Simulation summary

Crystal  Space group  System  Functional  Remark  Result
Al2O3 on Al0.25Ga0.75N(0001)  -  Al atom (bonded to 4 O at 1.77 to 1.88 Å; 2.0 Å from the defect's centre; 2.8 Å into the amorphous Al2O3 from the interface at the Ga face (0001) of Al0.25Ga0.75N) at an O vacancy (charge +1; spin moment 1 μB; 3.0 Å into the amorphous Al2O3 from the interface at the Ga face (0001) of Al0.25Ga0.75N) in a stack  r²SCAN ΔSCF on HSE06 geometries  atoms' shifts narrowly missed their lab check; one small model of the interface; the glass has partly ordered; the mean of any spin-split line; the frozen core made Al's shifts 12% off in test molecules; includes this model's interface dipole  shift in the aluminum 2p core-electron binding energy from its mean inside the pristine Al0.25Ga0.75N 0.74 eV
reaction AlI* → Al* + I* on Al/Cu-terminated θ-CuAl2(101)  -  -  harmonic transition-state theory on RPBE//rev-vdW-DF2  -  lg(k_fwd/s⁻¹) at 200 °C 8.3; lg(k_fwd/s⁻¹) at 300 °C 9.0; lg(k_fwd/s⁻¹) at 400 °C 9.4; log10 kb (s⁻¹ per site, unit coverages) at 300 °C 9.2; log10 of the reactive sticking coefficient at 300 °C 0.0
amorphous In-Ga mixed oxide with a molar In-to-Ga ratio of 1:2  -  O atom (neighbours Ga at 1.87 Å (which has 5 O), Ga at 2.06 Å (5 O), In at 2.24 Å (5 O), In at 2.51 Å (6 O)), quenched, defect-free, sample ID 5, 1 eV broadening applied, energy calibrant: measured ZnO peak  LAK with a full core hole on r²SCAN geometries  such values missed their lab check; a learned potential made the glass  oxygen K-edge photoabsorption onset (defined by σ reaching 0.25 Mb) 532.25 eV; absorption-weighted mean photon energy ⟨E⟩ at the O K edge from 528 to 548 eV 538.28 eV; oxygen K-edge absorption peak energy (1st of 2 peaks) 535.7 eV; O K-edge photoabsorption peak location (no. 2 of 2) 537.5 eV
mono-I-terminated Si(100)-(2×1) (one I bonded to each dimer atom)  -  etch step (*Si)2(*SiI)SiI + Br(g) → (*Si)2SiIBr + *SiI• (Br• breaking the Si-Si dimer bond), simulation cell with a 1.18 nm² cross-section parallel to the surface  transition-state theory on rev-vdW-DF2//r²SCAN+rVV10  r2SCAN+rVV10 missed its lab check on barriers; includes the strain of a crowded layer; semilocal DFT tends to lower or remove radicals' barriers  common logarithm of the elementary-step rate constant in s⁻¹ at 25 °C, referenced to the adsorbed state -5.0; common logarithm of the elementary-step rate constant in s⁻¹ at 250 °C, referenced to the adsorbed state 2.2; common logarithm of the elementary-step rate constant in s⁻¹ at 600 °C, referenced to the adsorbed state 6.1
Re(0001) + 1.0 O nm⁻² (terrace)  -  etch step *Re + *O → ReO(g) (the Re is an adatom, and takes O from the terrace), simulation cell with a 1.05 nm² cross-section parallel to the surface  transition-state theory on RPBE//r²SCAN+rVV10  not checked against measurements; the products lie above the transition state  log10 of the first-order rate constant k (s⁻¹) for crossing the barrier at 25 °C -10.5; log10 of the first-order rate constant k (s⁻¹) for crossing the barrier at 250 °C -0.1; log10 of the first-order rate constant k (s⁻¹) for crossing the barrier at 600 °C 5.4
β-Si3N4(0001) with NH2 and NH coverages of 6.0 and 6.0 nm⁻²  -  band of the antisymmetric N-H stretch of NH2 bonded to Hf and N (one mode per cell) at the reacting site after the step N-HfCl3* + N2H4 → N-HfCl2(NHNH2)* + HCl (earlier: HfCl4 binds at N-H and loses Cl as HCl), cell covering 1.5 square nanometres  rev-vdW-DF2  not checked against measurements; the product may have lower forms  out-of-plane IR intensity per cell 6.4 km/mol
antipolar orthorhombic (Pbca) Hf0.5Zr0.5O2 with Sr on 3.12% of the cation sites and W on 3.12% of the cation sites  -  stress-free, one quasi-random Hf15Zr15SrWO64 cell  HSE06 on r²SCAN+rVV10 geometries  not checked against measurements  E − E_Pca2_1 -9.9 meV per formula unit
tungsten adatom on the silicon/tungsten-terminated (103) face of WSi2 (C11b)  -  bulk-terminated surface  RPBE  the same calculation in r2SCAN missed its lab check on pure metals' adatoms; its lowest form is W on Si's site plus Si adatom; a lower path may exist; may not be converged with the cell's size; this ideal face wouldn't be stable in equilibrium  Em⊥, migration barrier perpendicular to the [010] direction 1.59 eV; activation energy for diffusion perpendicular to [010] (formation + migration), stoichiometric crystal at 300 °C 3.16 eV; saddle-point energy Esp for jumps transverse to [010], measured from the unreconstructed defect 1.26 eV
gaseous Cu(CH3C(O)CHC(CH2)O)(P(CH3)3)  -  -  ωB97M-V//ωB97X-D3(BJ)  -  2S+1 (ground state) 2
α-In2Se3-prototype monolayer AlInS2Se (top to bottom S-In-Se-Al-S)  -  reversed state with the fourfold cation uppermost, in-plane lattice held at the polar value, polar state having the fourfold cation beneath  r²SCAN+rVV10  not checked against measurements  Ev relative to the top-surface vacuum level (maximum at k = 0.25 × ΓM from Γ) -5.704 eV; CBM energy at the Γ point referenced to the top-surface vacuum level -3.887 eV
amorphous Al2O3 (bare surface)  -  etch step SF4(g) → F (on 1 Al) + SF3 (on 1 O) (SF4 breaking its S-F bond), computational cell spanning 1.11 nm² in the surface plane  r²SCAN+rVV10  one patch of a glass that a learned potential made; charges from the smooth valence density  total Bader charge of the gas-derived atoms in the adsorbed product state -0.32 e
otherwise H-terminated C(111) diamond surface  -  reaction SiH3* → SiH2* + H* (decomposition of an adsorbed fragment; the group's H moves to a surface C atom that is two bonds from its site) at two neighbouring top atoms (C-SiH3 and bare C), calculated in a cell of 0.88 square nanometers  HSE06-D3(BJ)//r²SCAN+rVV10  r2SCAN+rVV10 missed its lab check on barriers  energy barrier 0.52 eV; activation energy of the backward reaction 1.03 eV
amorphous Ga2O3  -  O atom (bonded to 3 Ga; 2.97 Å from the defect) at an O vacancy (charge +2; the missing O was bonded to 3 Ga; nearest metals Ga at 2.3 Å, Ga at 2.3 Å, Ga at 2.5 Å, Ga at 3.1 Å and Ga at 3.1 Å)  DFT (r2SCAN)  such values missed their lab check; a learned potential made the glass  C_Q(¹⁷O) 5.90 MHz; electric field gradient asymmetry parameter 0.36
thermal ALD of RuAl on Al/Ru-terminated RuAl(110) from Ru(acac)2(CO)2, then AlH(CH3)2  -  doses: 10 Pa for 2 s then 100 Pa for 10 s, with 5 s purges, acac: acetylacetonate  a mean-field microkinetic model on rev-vdW-DF2 (worse than guessing on published processes)  this model missed its lab check; the model has no sink for the precursor's carbon, so any that stays limits growth; the cycles deposit an excess of the co-reactant's metal, with solid C favoured; the co-reactant alone keeps depositing its own metal  net Al deposition per ALD cycle at 400 °C 86 atoms/nm²; net Ru deposition per ALD cycle at 400 °C 0.00 atoms/nm²
gaseous PH(NHMe)2  -  name: bis(methylamino)phosphine  G0W0@ωB97X-D3(BJ)//ωB97X-D3(BJ)  not checked against measurements  binding energy of occupied level 13, counted from the highest, with levels of like energy grouped 21.9 eV; binding energy of occupied level 14, counted from the highest, with levels of like energy grouped 22.5 eV; binding energy of occupied level 15, counted from the highest, with levels of like energy grouped 27.3 eV; binding energy of occupied level 16, counted from the highest, with levels of like energy grouped 28.0 eV
amorphous In-Ga-Zn oxide (In:Ga:Zn = 4:1:1)  -  O atom (neighbours Ga at 1.90 Å (which has 5 O), Zn at 2.05 Å (4 O), Zn at 2.06 Å (4 O), In at 2.16 Å (7 O)), defect-free, quenched sample 6, 1 eV broadening, energy scale calibrated to ZnO's measured peak  r²SCAN with half a core hole  such values missed their lab check; a learned potential made the glass  position of the 5th of 5 absorption peaks at the O K edge 544.4 eV
near-interface V_Si at SiO2/relaxed Si0.5Ge0.5(001)  -  d = 3.3 Å from interface 2 into Si0.5Ge0.5, Ge_2Si_2 coordination, Fermi level at the Si0.5Ge0.5 valence-band maximum, Si reference  HISS  one site in one model; a nearby site is lower; a lower state of another sort isn't counted; includes a wider rearrangement of the stack; not checked against measurements  formation energy of the 0 charge state 3.80 eV
monoclinic HfO2  -  fluorine–calcium complex (FO–CaHf), charge 0, spin 1/2, on the O site with 3 Hf at a mean 2.08 Å, about C1 symmetry, nucleus: F with 2 Hf at 2.09 to 2.22 Å and 1 Ca at 2.23 Å, part of the defect, 2.94 Å from the atom with the most spin  DD-PBE0 on HSE06 geometries  this charge is never the stable one  isotropic ¹⁹F hyperfine coupling constant -0.09 MHz; anisotropic ¹⁹F hyperfine constant b (A∥ = a + 2b) 3.08 MHz; net spin within the atom's Voronoi cell 0.001 electrons
aqueous cleavage of the Si-Sb bond of SiH2(OH)-SbH2 (a cluster model of antimony-doped silicon) by F⁻ with NH4⁺  -  associative route in 1 M pre-associated etchant with 3 extra explicit solvent waters  LC-ωPBE-D3(BJ)/SMD//B3LYP-D4  this method missed its lab check; in ωB97M-V/SMD it lies below a neighboring minimum, so is no barrier from that side  Gibbs free energy of TS2 (Si–Sb bond cleavage) relative to the separated reactants at 25 °C 28.1 kJ/mol
hydroxylated anatase TiO2(001), with 4.7 terminal OH per nm²  -  I atom (bonded to Ti of the surface) of reacted SiH2I2 (split into H2ISi (on O) and I (on Ti)), coverage 0.78 per nm²  r²SCAN on r²SCAN+rVV10 geometries  the real surface's full reconstruction is left out; other products may be lower  ground-state Bader charge of I -0.50 e; final-state Bader charge of I, including the core-hole charge 0.12 e; screening electrons gained by the adsorbate with the core hole (Bader count, which overstates charge transfer) 0.33
the gas-phase dissociative ionization e⁻ + BCl2(iPr-amd) → BCl(iPr-amd) + Cl⁺ + 2 e⁻  -  iPr-amd: N,N'-diisopropylacetamidinato  B2GP-PLYP-D3(BJ)//ωB97X-D3(BJ)  not checked against measurements  thermochemical onset at 0 K 17.34 eV
amorphous SiO2 with 4.1 OH per nm²  -  surface O atom (bonded to Si, and to Ge of the adsorbate; 0.3 Å below the adsorbate-free surface's top heavy atom; one of 2 alike) beside the adsorbed product of the step O-H* + O-GeI3* → (O)2GeI2* + HI (earlier: GeI4 binds at O-H and loses I as HI), coverage 0.69 per nm²  r²SCAN on r²SCAN+rVV10 geometries  one small patch, and a learned potential made the glass; the surface is metastable, as it has a lower form; the product may have lower forms  ground-state Bader charge of O -1.42 e; final-state Bader charge of O, including the core-hole charge -0.82 e; range (max − min) of O 1s shifts over like atoms in the initial-state approximation 0.20 eV
RuCl4 adsorbed on Ru(0001) with an Si precoverage of 11.8 nm⁻²  -  1.02 nm² of surface per periodic cell  rev-vdW-DF2  it may split as it lands; the layer has a lower arrangement that the search missed  minimum adsorbate–surface Ru–Si distance 2.20 Å; minimum adsorbate–surface Cl–Si distance 2.20 Å; maximum Ru-Cl bond length within the adsorbate 2.44 Å
baddeleyite (ZrO2)  -  scandium–scandium complex (ScZr–ScZr), charge -1, spin 1/2, about C1 symmetry, nucleus: Zr with 7 O at 2.05 to 2.24 Å, 2.24 Å from the atom with the most spin  PBEsol on HSE06 geometries  this charge is never the stable one  ⁹¹Zr nuclear quadrupole coupling constant (NQCC) -31.2 MHz; net spin within the atom's Voronoi cell -0.012 electrons
cubic Y2O3  Ia-3  N on O's site next to a vacancy of Y, charge +1, spin 1/2, on the Y site with 6 O at a mean 2.28 Å, about C1 symmetry, nucleus: O with 1 N at 1.36 Å and 3 Y at 2.43 to 2.74 Å, 1.36 Å from the atom with the most spin, mean of 2 alike  DD-PBE0 on HSE06 geometries  -  ¹⁷O isotropic hyperfine coupling constant -17.1 MHz; ¹⁷O dipolar hyperfine coupling T (A∥ = a_iso + 2T) -26.5 MHz; ¹⁷O nuclear quadrupole coupling e²Qq/h -11.7 MHz; net spin within the atom's Voronoi cell 0.146 electrons
amorphous In-Ga mixed oxide with a molar In-to-Ga ratio of 1:5  -  O atom (bonded to 1 In and 2 Ga; 2.64 Å from the defect) at an O vacancy with one H 3.2 Å away (charge -1; as H on metal; the missing O was bonded to 3 Ga; the metals nearest to the vacant site are Ga at 1.6 Å, In at 1.8 Å, Ga at 2.1 Å, Ga at 3.1 Å and Ga at 3.4 Å)  LAK on r²SCAN geometries  such values missed their lab check; a learned potential made the glass; metals trap two of the electrons, and in HSE06 such forms are almost never as stable as charge +1; the sign means little, as η is near 1  C_Q(¹⁷O) -5.08 MHz
reactant-side complex (gas-phase protolysis, In(CH3)2Cl + HCl → In(CH3)Cl2 + CH4)  -  calculated as a singlet  ωB97X-D3(BJ)  -  r(H–C) for the bond made in the reaction 3.85 Å; MBO of the H–C bond that forms in the reaction 0.00
the reactant complex of the gas-phase protolysis W(OH)3Cl3 + H2O → W(OH)4Cl2 + HCl  -  singlet  ωB97M-V//ωB97X-D3(BJ)  not checked against measurements  ΔH(298 K) relative to separated reactants -51.4 kJ/mol
solid ScF3  Pm-3m  etch reaction ScF3(s) + 2 N2H4(g) → ScF3(N2H4)2(g)  rev-vdW-DF2//r²SCAN+rVV10  only r2SCAN+rVV10 has a lab check's verdict  ΔE_rxn per atom removed (overall reaction) 0.76 eV
gas-phase dissociative electron attachment e⁻ + Co(CO)2(NO)(thf) → Co(CO)2(thf) + NO⁻  -  thf: tetrahydrofuran  ωB97M-V//ωB97X-D3(BJ)  not checked against measurements; spin-contaminated  thermochemical onset at 0 K 1.61 eV
tetragonal ordered AlSb0.5As0.5  P-4m2  manganese-on-aluminum substitution (MnAl), alloy with ordered site occupancies  hybrid DFT (HSE06)  this method missed its lab check on levels  zero-phonon energy for electron capture at a centre of charge 0 0.96 eV; E_rel (e⁻ capture at q = 0) 0.17 eV; avg. phonon energy (e⁻ capture at q = 0) 35 meV; Huang–Rhys factor (lower bound) for electron capture in the 0 charge state 4.9; classical electron capture barrier for charge state 0 0.89 eV; vertical emission energy for radiative electron capture by the 0 state 0.79 eV
grain boundary diffusion of Co along the Σ5 (310)[001] symmetric tilt grain boundary in fcc Cu  -  -  DFT (r2SCAN)  this method missed its lab check  activation energy Q for diffusion parallel to [001], incl. any defect formation 0.85 eV; activation energy Q for diffusion parallel to [1-30], incl. any defect formation 1.21 eV; minimum activation energy over directions, referenced to bulk diffusion -1.14 eV; segregation-corrected activation energy difference, Qgb + E_seg − Q_bulk (easiest direction) -1.24 eV